DFT results

With revPBE, we obtain for tetragonal Co-Cu-Al compound CoCuAl₃ (I4mm, #107) ((001) plane strained biaxially by +2%) a density of electronic states g(E) within roughly 0.2 eV on either side of the Fermi level of 0.395 states/eV per atom. Calculations on YRu2Si2 (I4/mmm) (at 12 GPa) with DFT-LDA yield a density of electronic states g(E) within roughly 0.2 eV on either side of the Fermi level of 0.498 states/eV per atom. With DFT (PBEsol), we obtain for AgBiO3 (R-3) (remark: doubtful) a density of electronic states g(E) within roughly 0.2 eV on either side of the Fermi level of 0.241 states/eV per atom. Calculations on monoclinic ordered TiSi₀.₅Ge₁.₅ (C2, #5) ([001] axis strained uniaxially by +1%) with DFT (PBE) yield a density of electronic states g(E) within roughly 0.2 eV on either side of the Fermi level of 0.376 states/eV per atom, an E(ε) − E(0) of 1.033 meV/atom and a stress along the uniaxial loading direction (positive for tension) of 2.413 GPa. Calculations on hexagonal niobium molybdenum sulfide (NbMoS₄) (P6̄m2, #187) (+1% strain along the [11̄00] axis, no transverse cell relaxation) with GFN1-xTB (tight binding) yield a density of electronic states g(E) within roughly 0.2 eV on either side of the Fermi level of 0.751 states/eV per atom, an E(ε) − E(0) of 0.768 meV/atom and a stress along the uniaxial loading direction (positive for tension) of 1.261 GPa. With DFT (r2SCAN), we obtain for orthorhombic Ti₂VCN₂ (Imm2, #44) a density of electronic states g(E) within roughly 0.2 eV on either side of the Fermi level of 0.440 states/eV per atom. Calculations on monoclinic PtVGeSi (Pm, #6) ((001) plane strained biaxially by +1.5%) with DFT (PBEsol) yield a density of electronic states g(E) within roughly 0.2 eV on either side of the Fermi level of 0.643 states/eV per atom, an E(ε) − E(0) of 4.798 meV/atom and an average of the two in-plane principal stresses (tension taken as positive) of 3.508 GPa. Calculations on Heusler Ni₂ZnGe (at p = 1.5 GPa) with DFT (r2SCAN) yield a density of electronic states g(E) within roughly 0.2 eV on either side of the Fermi level of 0.437 states/eV per atom and a ⟨v_F⟩ of 6.918 10⁵ m/s. With DFT-LDA, we obtain for hexagonal Mo-Ni compound MoNi (P6̄m2, #187) a density of electronic states g(E) within roughly 0.2 eV on either side of the Fermi level of 0.928 states/eV per atom and a ⟨v_F⟩ of 4.606 10⁵ m/s. Calculations on cubic lanthanum monotelluride (Fm3̄m, #225) (in the InTe lattice) with DFT (PBE) yield a density of electronic states g(E) within roughly 0.2 eV on either side of the Fermi level of 0.626 states/eV per atom, a ⟨v_F⟩ of 7.027 10⁵ m/s, a Drude ħω_p (rms average over x, y and z) of 5.271 eV and a direction-averaged resistivity scaling figure of merit (ρ_0λ) of 13.14 10⁻¹⁶ Ω m². Calculations on monoclinic K-Eu-Au-Al compound KEuAu₂Al₂ (Cm, #8) with DFT (PBE) (remark: doubtful) yield a density of electronic states g(E) within roughly 0.2 eV on either side of the Fermi level of 0.706 states/eV per atom and a near-E_F spin polarization of 42.48 %. With revPBE, we obtain for bcc iron (Im3̄m, #229) a density of electronic states g(E) within roughly 0.2 eV on either side of the Fermi level of 0.978 states/eV per atom, a ⟨v_F⟩ of 3.839 10⁵ m/s, a near-E_F spin polarization of 44.35 % and a max. atomic spin moment m_s of 2.276 Bohr magnetons. Experiment gives Fe (Im-3m) an ordered moment of 2.22 μB (bcc, for Fe, polarised neutron diffraction). With PW91, we obtain for rhombohedral ZrNbBSi (R3m, #160) (in the ZrNbCSi lattice) a density of electronic states g(E) within roughly 0.2 eV on either side of the Fermi level of 0.375 states/eV per atom and a ⟨v_F⟩ of 4.172 10⁵ m/s. Calculations on Hf2Zr2C3N (R-3m) (+0.8% biaxial strain in the (10-10) plane) with DFT (PBE) yield a density of electronic states g(E) within roughly 0.2 eV on either side of the Fermi level of 0.173 states/eV per atom, an E(ε) − E(0) of 2.584 meV/atom and an average of the two in-plane principal stresses (tension taken as positive) of 4.128 GPa. With DFT (PBE), we obtain for tetragonal magnesium palladium phosphide (MgPd₅P) (P4/mmm, #123) (remark: doubtful) a density of electronic states g(E) within roughly 0.2 eV on either side of the Fermi level of 0.308 states/eV per atom. Calculations on trigonal PtSeTe (P3m1, #156) with PBE+D3(BJ) yield a density of electronic states g(E) within roughly 0.2 eV on either side of the Fermi level of 0.339 states/eV per atom, a shear modulus (VRH average) of 42.53 GPa, a Hill Young's modulus E_H of 107.4 GPa, a C11 of 176.7 GPa, a C12 of 59.89 GPa and a C13 of 48.80 GPa. With RPBE, we obtain for B20 PtAl (at p = 8 GPa) (remark: doubtful) a density of electronic states g(E) within roughly 0.2 eV on either side of the Fermi level of 0.162 states/eV per atom. With rev-vdW-DF2, we obtain for SnWSe4 (P2/m) (at 1 GPa) a density of electronic states g(E) within roughly 0.2 eV on either side of the Fermi level of 0.396 states/eV per atom. With BLYP, we obtain for Nb₂AlC MAX phase (P6₃/mmc, #194) a density of electronic states g(E) within roughly 0.2 eV on either side of the Fermi level of 0.444 states/eV per atom. Calculations on dhcp aluminum with LDA (VWN) yield a density of electronic states g(E) within roughly 0.2 eV on either side of the Fermi level of 0.408 states/eV per atom. With DFT (PBEsol), we obtain for tetragonal W-Cu compound WCu (P4/nmm, #129) ((100) plane strained biaxially by -0.8%) a density of electronic states g(E) within roughly 0.2 eV on either side of the Fermi level of 0.537 states/eV per atom, a ⟨v_F⟩ of 3.979 10⁵ m/s, an E(ε) − E(0) of 1.759 meV/atom and an average of the two in-plane principal stresses (tension taken as positive) of -2.327 GPa. With DFT (r2SCAN), we obtain for hexagonal Li-Ag-Sn compound LiAgSn (P6₃/mmc, #194) a density of electronic states g(E) within roughly 0.2 eV on either side of the Fermi level of 0.289 states/eV per atom. Calculations on tetragonal PbCdSTe (P4/mmm, #123) (at p = 1 GPa) with DFT (PBEsol) yield a density of electronic states g(E) within roughly 0.2 eV on either side of the Fermi level of 0.145 states/eV per atom. With revPBE, we obtain for rhombohedral Al-Ag compound AlAg (R3̄m, #166) a density of electronic states g(E) within roughly 0.2 eV on either side of the Fermi level of 0.347 states/eV per atom, a ⟨v_F⟩ of 10.30 10⁵ m/s, a Drude ħω_p (rms average over x, y and z) of 8.410 eV, a free-carrier plasma energy in the ab plane of 8.980 eV, an intraband plasma frequency ω_p (E ∥ c) of 7.137 eV and a direction-averaged resistivity scaling figure of merit (ρ_0λ) of 8.229 10⁻¹⁶ Ω m².